With rVV10, we obtain for ordered Sn0.75Ge0.25Se [Pm] a formation energy per atom of -0.41 eV atom⁻¹.

With PET-MAD-S 1.6 (machine-learned potential), we obtain for Sc2C3N6 [C2/m] (remark: without LO-TO splitting) an ω_max(Γ) of 2073 cm⁻¹.

Calculations on GaTi4Si [I422] with PBEsol yield a cell volume per atom of 15.6 Å³/atom.

With LDA, we obtain for Mo3HfS5Te3 [P3m1] a magnetic moment of 0.00 Bohr magnetons per atom.

With rMS-RPBEl, we obtain for silicon diselenide [Ibam] (using the SiS2 cell parameters) a calculated smallest valence-to-conduction band gap at the same k-point of 2.142 eV.

With optB86b-vdW+U, we obtain for Cu2PbSiSe2Te2 [C2] a calculated E_gap of 0.82 eV.

With PBEsol, we obtain for HfCoAl5 [P4/mmm] a lowest optical-branch frequency at the BZ center (negative for an imaginary mode) of 147.8 cm⁻¹, a basal-plane resistivity due to electron-phonon scattering at 300 K of 8.750 uOhm cm, a phonon-induced electrical resistivity in the c direction at 300 K of 18.45 uOhm cm, a total EPC strength λ of 0.237 and an electron mean free path at 300 K of 14.21 nm.

With PBEsol, we obtain for Ag2TeI4 [I4/m] (+1.6% biaxial strain in the (100) plane, other dimensions held) a total energy per atom referenced to zero strain of 1.608 meV/atom and a half-trace of the in-plane stress tensor (compression negative) of 0.440 GPa.